Calculated properties

1. InBP2 (R3m), neutral vacancy on the phosphorus sublattice (V_P) (4-fold site), 28-atom simulation cell: r²SCAN+D3(BJ) D(E) averaged from about 0.4 eV below to about 0.4 eV above E_F 0.119 states/eV per atom